DFT results

silver zinc gallium telluride (AgZnGaTe<sub>3</sub>) [No. 20], (130) facet by r2SCAN+rVV10 -> surface formation energy 0.41 J/m^2
barium strontium uranium oxide (Ba<sub>2</sub>SrUO<sub>6</sub>) [No. 225] by r2SCAN meta-GGA -> net magnetization 0.00 μB per atom
Sr2LaBiO6 [P21/c] by r2SCAN+rVV10 -> E<sub>form</sub> -2.66 eV per atom
Th2Mo2C3 [C2/m] by r2SCAN meta-GGA -> ρ 10.27 g cm⁻³, decomposition energy (negative if stable) -67 meV/atom, cohesive energy E<sub>c</sub> 6.94 eV per atom, DOS(E<sub>F</sub>) 0.33 per eV per atom
α-GaGeTe by DD-RSH-CAM with spin-orbit coupling -> calculated DD-RSH-CAM minimum direct gap minus fundamental gap 0.04 eV
manganese iron silicide (MnFeSi<sub>2</sub>) [No. 4] by r2SCAN+DMFT at 600 K with a fixed double counting, paramagnetic, with an assumed rate for phonons (remark: with mostly assumed scattering) -> DMFT resistivity in the paramagnetic state at 600 K 202 μΩ·cm
intermetallic VFeCo<sub>4</sub>Ga<sub>2</sub> [No. 141] by r2SCAN meta-GGA -> ρ 8.65 g cm⁻³, decomposition energy (negative if stable) 11 meV/atom, cohesive energy E<sub>c</sub> 4.51 eV per atom, DOS(E<sub>F</sub>) 0.30 per eV per atom
Sr<sub>4</sub>SeS<sub>3</sub> [No. 12] by AMSET without the carriers' screening of phonons (r2SCAN's bands fitted to HSE06's, with spin-orbit coupling) -> μ<sub>e</sub> (AMSET, 300 K) 36 cm²/(V s), AMSET power factor at room temperature and optimal electron doping 4.6 μW/(cm K²), Seebeck coefficient calculated with AMSET at room temperature and an electron concentration of 10¹⁹ cm⁻³ -264 μV K⁻¹, maximum n-type thermoelectric figure of merit at room temperature for an assumed κ<sub>L</sub> 0.12, electron mobility μ<sub>e</sub> at room temperature along the second-highest-mobility axis (AMSET) 36 cm²/(V s), intrinsic electron–polar-phonon scattering rate at room temperature 118.9 per ps
mercury indium telluride (HgIn<sub>4</sub>Te<sub>3</sub>) [No. 140] by r2SCAN+rVV10 -> modulus of elasticity in shear 15 GPa, modulus of elasticity in tension 40 GPa
strontium neodymium oxide (SrNd<sub>2</sub>O<sub>4</sub>) [No. 227] by r2SCAN meta-GGA (remark: 4f moments left out) -> net magnetization 0.00 μB per atom
Ba<sub>8</sub>Y<sub>4</sub>CuW<sub>3</sub>O<sub>24</sub> [No. 139] by r2SCAN+U with independent particles and r2SCAN+U's gap, at long wavelengths -> long-wavelength birefringence in the independent-particle approximation 0.033, static refractive index in the independent-particle approximation 2.17
lanthanum zinc oxide (La<sub>2</sub>ZnO<sub>4</sub>) [No. 62] by r2SCAN meta-GGA -> ρ 5.61 g cm⁻³, decomposition energy (negative if stable) 37 meV/atom, cohesive energy E<sub>c</sub> 6.01 eV per atom